DFT results

Al1 Nb2 [I4/mmm] by rSCAN (remark: doubtful: it includes the strain energy of another functional's geometry) -> formation energy per atom -0.20 eV/atom